First-principles data

We ran DFT-LDA on In1 Sr1 in R-3m (starting model isostructural with CuPt) (remark: doubtful: it includes the strain energy of another functional's geometry) and found that its E_form is -0.23 eV per atom. When C2 In2 V1 Zr3 in P3m1 is calculated with WC (remark: doubtful: it includes the strain energy of another functional's geometry), the E_form is -0.67 eV per atom. When C10H9BrN2O in P-1 is calculated with r2SCAN+D4 (remark: doubtful: it includes the strain energy of another functional's geometry), the E_form is -0.13 eV per atom. We ran optB88-vdW on Al1 Li1 Nb1 Rh1 in F-43m and found that its E_form is -0.56 eV per atom. When Be3 S1 Te3 Zn1 in R3m is calculated with r²SCAN, the E_form is -0.58 eV per atom. When Al2 B1 N2 Sb1 in P3m1 is calculated with HSE (remark: doubtful: it includes the strain energy of another functional's geometry), the E_form is -0.49 eV per atom. We ran PET-MAD-S 1.6 (machine-learned potential) on Au1 In1 Nb1 in P63/mmc and found that its E_form is -0.08 eV per atom. We ran HSE on Mo1 Nb2 Se4 Te2 in P3m1 (remark: doubtful: it includes the strain energy of another functional's geometry) and found that its E_form is -0.78 eV per atom. We ran PET-OMat-S (machine-learned potential) on Ag1 Au4 Sn3 Sr2 in P-4m2 and found that its E_form is -0.54 eV per atom. We ran GGA-PBEsol on As2 Bi2 Ni2 Pd2 Zr3 in Pm and found that its E_form is -0.64 eV per atom. We ran mBEEF on Cs2 F6 P1 in Fm-3m and found that its E_form is -2.65 eV per atom. When Ag1 Ga1 Se4 Zn2 in Pm is calculated with SG4, the E_form is -0.46 eV per atom.